DFT results

We ran HSE06 on r2SCAN geometries on a Ga atom (neighbours O at 1.82, 1.83 and 1.92 Å; nearest metal Zn at 2.85 Å; 1.75 Å from the defect) with the most spin in its sphere at an O vacancy holding one H (charge 0; as H on metal; the missing O was bonded to 1 In, 1 Ga and 1 Zn; nearest metals In at 1.5 Å, Ga at 1.8 Å, Zn at 2.2 Å, Zn at 3.4 Å and Zn at 3.5 Å) in amorphous InGaZnO4 of low density (5.24 g/cm³) (remark: a learned potential made the glass; this form is never the stable one in HSE06) and found that its l = 0 component of the spin population in the atom's PAW augmentation sphere is 0.073 electrons, its α minus β p-electron population in the atom's PAW sphere is 0.081 electrons and its nd↑ − nd↓ in the atom's PAW sphere is 0.015 electrons.
We ran LAK on r2SCAN geometries on a Ga atom (neighbours O at 1.83, 1.85, 1.86 and 1.88 Å; nearest metal Zn at 3.01 Å; 6.36 Å from the defect) at an O vacancy holding one H (charge 0; as H on metal; the missing O was bonded to 2 Ga and 2 Zn; nearest metals Zn at 1.8 Å, Ga at 2.1 Å, Zn at 2.6 Å, Ga at 2.8 Å and Zn at 3.1 Å) in amorphous gallium zinc oxide with an atomic Ga:Zn ratio of 1:1 (remark: a learned potential made the glass; it may ionize in a larger cell; this form is never the stable one in HSE06) and found that its l = 0 component of the spin population in the atom's PAW augmentation sphere is 0.003 electrons, its α minus β p-electron population in the atom's PAW sphere is -0.001 electrons and its nd↑ − nd↓ in the atom's PAW sphere is 0.000 electrons.